When bcc Mo Σ5 (210)[001] symmetrical tilt grain boundary with In impurity (area per solute atom of 0.89 nm²) is calculated with r2SCAN (remark: not checked against measurements), the free-surface segregation energy from a substitutional site in bulk Mo (negative if bound) (solute at its most stable site on either fracture surface) is -2.86 eV.
We ran r2SCAN on Nb at the Mo(110)/β-Si3N4(0001) coincidence interface (1.05 nm² of interface per solute atom, surface cell ratio 15:2, relative rotation 19.5°, residual Si3N4 strain 3.6% / 1.5%) (remark: not checked against measurements; an idealized interface, with no sites tried inside the Si3N4) and found that its free-surface segregation energy from a substitutional site in bulk Mo (negative if bound) (solute on the Mo fracture surface) is -0.19 eV.
When tin at the coincidence-lattice interface of molybdenum (110) with the titanium-terminated (111) face of TiN (0.98 nm² of interface per solute atom, surface cell ratio 14:13, relative rotation 0.8°, residual TiN strain 0.2% / -2.7%) is calculated with r2SCAN (remark: not checked against measurements; an idealized interface, with no sites tried inside the TiN), the free-surface segregation energy from a substitutional site in bulk Mo (negative if bound) (solute on the TiN fracture surface) is -1.61 eV.